DFT results

At the r2SCAN+rVV10 level, the removal of one surface atom as CF(g) on diamond(111), with one H on each top C atom, after replacing 9.1 H per nm² by F (0.88 nm² surface cell) (remark: not checked against measurements; an upper bound) shows an E_rem, lowest value among the sites found, any ligands sourced from the surface of 9.65 eV.

According to LAK with a full core hole on r2SCAN geometries, an O atom (neighbours Zn at 1.93 Å (which has 4 O), Zn at 1.98 Å (4 O), Zn at 2.03 Å (4 O), In at 2.25 Å (5 O)) in amorphous In-Zn oxide (In:Zn = 1:3) (defect-free, quenched sample 7, 1 eV broadening, energy scale calibrated to ZnO's measured peak) (remark: such values missed their lab check; a learned potential made the glass) has an O K-edge onset energy (σ = 0.25 Mb) of 531.92 eV, an O K-edge XAS intensity-weighted average energy (IWAE, 528–548 eV) of 538.33 eV, an O K-edge XAS peak position (1st of 5 peaks) of 534.4 eV, an energy position of oxygen K-edge XANES peak 2 of 5 of 536.2 eV, an O K-edge XANES peak position (peak 3 of 5) of 539.2 eV and a photon energy of the 4th of 5 absorption maxima at the oxygen K edge of 544.5 eV.

At the r2SCAN on r2SCAN+rVV10 geometries level, an unsupported (100) nanosheet comprising 6 cationic layers of orthorhombic Pca21-Hf0.5Zr0.5O2 (P ∥ c, alternating Hf/Zr planes, 1×2 supercell, unpassivated, 1 Be_Hf + 1 V_O per 51 Å² cell, dopants in the subsurface cation layer of the face with the lower pre-doping vacuum level) (remark: not checked against measurements; the doped film is only metastable) shows a solution energy per Be, taking up wurtzite BeO and giving off monoclinic HfO2 of 1.389 eV per Be and a doping-induced change in the vacuum-level step (face with the higher undoped vacuum level minus face with the lower) of -0.26 eV.

At the DFT (r2SCAN) level, an O atom (bonded to 2 In and 1 Ga; 1.60 Å from the defect) at interstitial H (charge +1; as a hydroxyl; nearest metals Zn at 2.4 Å, Zn at 2.4 Å, In at 2.6 Å, Ga at 2.7 Å and In at 2.9 Å) in amorphous In-Ga-Zn oxide (In:Ga:Zn = 5:1:6) (remark: such values missed their lab check; a learned potential made the glass) shows a ¹⁷O quadrupole coupling C_Q (eQV_zz/h) of 2.93 MHz and an asymmetry η_Q of the quadrupole coupling tensor of 0.61.

According to rev-vdW-DF2, the band of the C-H stretch of CH bonded to two C and Hf (5 modes per cell) at the reacting site after the step O-H* + (O)2Hf(C5H5)(NMe2)* → (O)3Hf(C5H5)* + HNMe2 (earlier: HfCp(NMe2)3 binds at O-H and loses NMe2 as HNMe2, then the grafted group loses NMe2 as HNMe2 to another O-H) on amorphous SiO2 with 4.1 OH per nm² (1.5 nm² cell) (remark: such values missed their lab check in r2SCAN+rVV10; one small patch, and a learned potential made the glass; the product may have lower forms) has a mean harmonic wavenumber weighted by IR intensity of 3147 1/cm.

According to DFT (r2SCAN), F migration by the interstitial mechanism in V2N (space group P-31m) (at the highest saddle for diffusion within the (001) plane, F next to 6 V and 2 N) (remark: rough, from a coarse k-mesh) has a V_rel of 7.8 Å^3.

According to r2SCAN+rVV10//rev-vdW-DF2, atomic Cl adsorbed on Si-terminated MnP-type RhSi(011) (axes b < a < c) precovered with 4.4 PF3 per nm² (1.58 nm² cell) (remark: the same calculation in rev-vdW-DF2 missed its lab check on clean surfaces) has an E_ads (negative if bound) of -3.47 eV and a shift in adsorption energy vs. the clean surface (positive if weaker) of 0.26 eV.

At the DFT (r2SCAN) level, Ga on Si's site next to vanadium (V, which isn't a vacancy) on Si's site in 4H-SiC (space group P63mc) (in its lowest form at each charge) (remark: not checked against measurements) shows a V_rel (q = -1, E_F = VBM) of 8.2 Å^3, a relaxation volume ΔV_rel of the -1 charge state, Fermi energy at the conduction band edge of 7.8 Å^3, a ∂E^f/∂ε_biax, (001) plane, tensile ε > 0, q = -1, E_F = VBM of -217 meV/%, a rate of change of the formation energy with uniaxial-stress tensile strain along [100], q = -1, Fermi energy at the valence band edge, lowest value over orientations of -91 meV/% and a max. dE_f/dε over orientations (uniaxial stress ∥ [100], tensile ε > 0, q = -1, E_F = E_VBM) of -78 meV/%.

At the r2SCAN with semicore states level, a Ga atom (bonded to 5 O at 1.87 to 2.02 Å) in amorphous Ga2O3 (defect-free, quenched sample 7) (remark: such values missed their lab check; a learned potential made the glass) shows a ⁷¹Ga quadrupolar coupling constant C_Q of -12.2 MHz.

At the r2SCAN on HSE06 geometries level, the (Zr_Hf–N_i) defect complex in m-hafnium dioxide (charge +2, spin 1/2, about C1 symmetry, nucleus: Hf with 7 O at 2.03 to 2.26 Å and 1 N at 2.93 Å, 2.93 Å from the atom with the most spin) shows an atomic spin population (Voronoi partitioning) of 0.008 electrons.

At the DFT (r2SCAN) level, an O atom (bonded to 2 In, 1 Ga and 1 Zn; 3.25 Å from the defect) at interstitial H (charge -1; as a hydroxyl; nearest metals Zn at 2.4 Å, Zn at 2.5 Å, In at 2.7 Å, In at 2.9 Å and In at 3.0 Å) in amorphous In-Ga-Zn oxide (In:Ga:Zn = 2:1:2) (remark: not checked against measurements; a learned potential made the glass; it may ionize in a larger cell; metals trap two of the electrons, and in HSE06 such forms are almost never as stable as charge +1; includes a lasting rearrangement of the glass; without the cell's charged background, about 0.2 eV higher per unit of positive charge; with the core hole its sign may differ) shows an O 1s BE shift (initial state only) vs. mean O BE of the defect-free film of -0.61 eV and an O 1s BE shift (initial state only, same atom, defective minus pristine) of 0.03 eV.

At the rev-vdW-DF2 level, CH2CCHC(CH)O(a) → CH2CCHCO(a) + CH(a), RuAl(110), Al/Ru termination (remark: not checked against measurements) shows a reaction energy for separately adsorbed reactants and products of -0.32 eV.

At the r2SCAN+rVV10 level, cubic zinc-blende Al0.75Sc0.25N with 8.33% of the cations substituted by Mg and 8.33% by Ti (zero external stress, random alloy modelled by one Al28Sc12Ti4Mg4N48 SQS) (remark: the same calculation in HSE06 missed its lab check) shows a theoretical band-gap energy (counting any defect levels) of 2.4 eV.

At the r2SCAN + T-matrix and Boltzmann transport level, a Fe_Al center in B3 aluminium phosphide (charge q = 0, 2S = 5, n_def = 1×10²⁰ cm⁻³) (remark: this method missed its lab check; leaves out scattering by the defect's spin or reorientation) shows a reduction in lattice thermal conductivity at 300 K of 39 % and an increase in thermal resistivity at 300 K of 6.1 m K/kW.

According to r2SCAN+rVV10, polar orthorhombic (Pca21) Hf0.5Zr0.5O2 with Sr on 3.12% of the cation sites and compensating vacancies on 1.56% of the O sites ((001) film at +1% biaxial strain, one quasi-random Zr16Hf15SrO63 cell, uniform polarization reversal through the tetragonal structure) has an average volume per cation in the transition-state structure of 34.31 Å^3 and a theoretical band-gap energy (at the transition state) of 4.2 eV.

According to DFT (r2SCAN), the (O_Se–H_i) defect complex in 2H-tungsten(IV) selenide (space group #194) (2H polytype, at the measured lattice, charge 0, C3v symmetry, atom: the defect's H, with 1 O as neighbours) has a decrease in harmonic zero-point energy on replacing hydrogen with deuterium of 82 meV.

According to RPBE on r2SCAN+rVV10 geometries, 1T-HfS2 monolayer, free-standing, with adjacent upper-face and lower-face S vacancies at minimum separation and one Zn atom (remark: not checked against measurements) has a permeation barrier across the sheet, referenced to the lowest-energy site of 1.30 eV.

According to ωB97M-V//ωB97X-D3(BJ), an intermediate of the gas-phase ligand exchange Rh(EtCp)(chd) + AlH3 → RhH(chd) + AlH2(EtCp) (singlet, with both the old and the new bonds; chd: 1,3-cyclohexadiene) (remark: not checked against measurements) has a relative enthalpy ΔH at 298 K (isolated reactants taken as zero) of -73.5 kJ/mol.

According to r2SCAN molecular dynamics, the recoil ejection of F from the surface of non-crystalline InGaZnO4 with OH, rearranged, then with 1.7 fluorine per nm² replacing OH (F atom 0.55 Å below the topmost atom, with 1 F-In bond to the surface, 5.819 eV recoil along the outward surface normal, 1.16 nm² cell, 0 K, single trajectory) (remark: the fragment may still share charge with the slab where its flight was stopped; a learned potential made the glass) has an atomic-sphere magnetic moment of the F at t = 7.16 fs of 0.00 μB, an atomic-sphere magnetic moment of the F at t = 15.04 fs of 0.00 μB, an atomic-sphere magnetic moment of the F at t = 22.36 fs of 0.00 μB, an atomic-sphere magnetic moment of the F at t = 32.86 fs of 0.00 μB, an atomic-sphere magnetic moment of the F at t = 43.36 fs of 0.25 μB and an atomic-sphere magnetic moment of the F at t = 55.36 fs of 0.35 μB.

According to hybrid DFT (HSE06), Hf on Ga's site in zinc-blende GaP (space group F-43m) (in its lowest form at each charge) (remark: not checked against measurements) has a formation energy change ΔE_form at the VBM for defect charge +1 and a -1.5% hydrostatic change in cell volume of 108 meV, a formation energy change ΔE_form at the VBM for defect charge +1 and a +1.5% hydrostatic change in cell volume of -103 meV, a ΔE_f at -2% biaxial strain in the (001) plane, lowest-energy defect orientation, q = +1, E_F = E_VBM of 229 meV, a ΔE_f at +2% biaxial strain in the (001) plane, lowest-energy defect orientation, q = +1, E_F = E_VBM of -32 meV, an E_form(ε = -1%) − E_form(ε = 0), uniaxial σ ∥ [110], q = +1, E_F = E_V, lowest-energy orientation of 96 meV and an E_form(ε = +1%) − E_form(ε = 0), uniaxial σ ∥ [110], q = +1, E_F = E_V, lowest-energy orientation of -8 meV.

According to HSE06 on r2SCAN geometries, an O atom (bonded to 4 In; 3.85 Å from the defect) at an O vacancy holding one H (charge -1; as H on metal; the missing O was bonded to 4 In; nearest metals In at 1.7 Å, In at 1.9 Å, In at 2.6 Å, In at 2.6 Å and In at 4.0 Å) in amorphous multicomponent oxide with In, Ga and Zn cations in a mole ratio of 10:1:1 (remark: such values missed their lab check; a learned potential made the glass; it may ionize in a larger cell; metals trap two of the electrons, and in HSE06 such forms are almost never as stable as charge +1) has a ¹⁷O quadrupole coupling C_Q (eQV_zz/h) of 1.87 MHz.

According to r2SCAN + transition-state theory with a kT/h prefactor, an ordinary near-interface O atom in the a-Al2O3/ZnO(11-20) system (5.3 Å into the amorphous Al2O3 from interface 2, total charge +1, reaction: among the atoms of O-H, a step that breaks O-Al, Al-O, Al-O, Al-O and O-H and forms O-H, Al-O, Al-O, Al-O, Al-O and Al-O) (remark: one path at one site in one model; a more direct path may be much lower; HSE06 and r2SCAN have different tops; not checked against measurements) has a log10 of the ZPE-corrected forward rate constant in s⁻¹ at 125 °C of -20.0, a log10 of the ZPE-corrected forward rate constant in s⁻¹ at 400 °C of -6.3, a log10 k_−1 (k_−1 in s⁻¹, reverse step, ZPE-corrected) at 125 °C of -2.9 and a log10 k_−1 (k_−1 in s⁻¹, reverse step, ZPE-corrected) at 400 °C of 3.8.

According to DFT (r2SCAN), an Ir_i center in MoSi2 (moly disilicide) (space group #139) (remark: not checked against measurements; may not be converged with the cell's size) has a dissolution energy of Ir, referenced to bulk Ir of 4.37 eV.

According to DD-RSH-CAM, a Pd_Li center in ferroelectric LN (space group #161) (remark: less sure for a partly filled d or f shell) has a (3+/+) transition level above the valence band of 2.83 eV, a (3+/+) transition level below the conduction band of 3.37 eV, a (+/0) donor level above the valence band of 4.29 eV, a (+/0) donor level below the conduction band of 1.90 eV, a (0/-) acceptor level above the valence band of 4.93 eV and a (0/-) acceptor level below the conduction band of 1.27 eV.

According to r2SCAN+rVV10, a GaInSSe2 monolayer of the α-In2Se3 structure type, stacked Se-Ga-S-In-Se upward from the bottom (fixed-lattice homogeneous switching, polar form whose fourfold metal lies below) (remark: not checked against measurements) has a switching barrier, polar → reversed form of 599.46 meV per 5-atom cell and a switching barrier back from the reversed form of 0.53 meV per 5-atom cell.

According to rev-vdW-DF2, an ordered monolayer of the aminosilane C14H16F17NSi (O-H* + R-SiMe2(NMe2) → O-SiMe2R* + HNMe2, R = 1H,1H,2H,2H-perfluorodecyl) on Si(111), with one OH on each top Si atom (2.61 molecules/nm², 1 per cell) (remark: not checked against measurements) has an energy change per molecule on reaction of the gas with the uncoated surface (negative if energy is released) of -1.37 eV and a monolayer formation energy per unit area from the uncoated surface and the gas (negative if favourable) of -3.6 eV/nm².

At the DFT (r2SCAN) level, an In atom (bonded to 7 O; to 6 O without the defect; 3.98 Å from the defect) at interstitial H (charge -1; as H on metal; nearest metals In at 1.8 Å, Ga at 2.5 Å, Ga at 2.8 Å, Ga at 2.9 Å and Ga at 3.0 Å) in amorphous In-Ga oxide (In:Ga = 2:1) (remark: such values missed their lab check, which had only other elements; a learned potential made the glass; usually not the lowest form at this charge; includes a lasting rearrangement of the glass) shows an indium-115 quadrupolar coupling C_Q of 225 MHz and an asymmetry η_Q of the quadrupole coupling tensor of 0.40.

At the DD-r2SCAN level, a Vac_O center in argutite (germanium oxide) (spin magnetic moments of 1 and 0 μB in charge states +1 and 0, respectively) (remark: one charge is never the lowest (negative U); such values missed their lab check) shows a PL FWHM (0 K, hole capture, initial charge 0) of 0.64 eV.

At the RPBE//rev-vdW-DF2 level, the reaction N2H4* → NH2NH* + H* on Mo(321) precovered with 12.6 NH per nm² (1.11 nm² cell) (remark: not checked against measurements) shows a reaction energy for separately adsorbed reactants and products of -1.15 eV.

At the DFT (r2SCAN) level, cleavage through a sheet of Mo on Ti sites in the (100) plane of TiN (space group Fm-3m) (2.79 Mo per nm² or 1 per 4 primitive cells of the plane, neutral cell, cut between atomic planes 2.12 Å apart, with Ti and N outermost on both sides) (remark: not checked against measurements) shows a change in relaxed work of separation per Mo atom (bulk-to-surface segregation energy, negative if embrittling) of -0.05 eV, a relative change in relaxed cleavage energy compared with the pristine crystal of -0.8 % and a relaxed work of separation W_sep (both surfaces combined) of 2.93 J/m^2.

According to r2SCAN with half a core hole, an O atom (neighbours Ga at 1.81 Å (which has 4 O), Ga at 1.93 Å (5 O), Ga at 1.95 Å (5 O)) in a-GaZnO (Ga:Zn = 5:1) (non-defective cell, melt-quench realization 2, spectrum broadened by 1 eV, photon energies calibrated using the experimental ZnO peak) (remark: such values missed their lab check; a learned potential made the glass) has an O K-edge onset energy (σ = 0.25 Mb) of 533.01 eV, an O K-edge XAS intensity-weighted average energy (IWAE, 528–548 eV) of 539.46 eV, an O K-edge XAS peak position (1st of 4 peaks) of 535.5 eV, an energy position of oxygen K-edge XANES peak 2 of 4 of 537.9 eV, an O K-edge XANES peak position (peak 3 of 4) of 540.6 eV and a photon energy of the 4th of 4 absorption maxima at the oxygen K edge of 546.5 eV.

According to ωB97M-V//r2SCAN+rVV10, NF3 on GaN(0001) with 75% of top Ga sites capped by NH2 and 25% by NH3 (0.95 intact molecules per nm²) (remark: not checked against measurements; the slab has an unscreened polarization field) has an adsorption energy E_ads (negative = exothermic) of -0.18 eV.